{"formula": "PdTiMoSe6", "sg": "#8", "case": "nanosheet, layer number N = 1", "xc": "PBE+D3(BJ)", "cleavage energy [J/m²]": 0.58}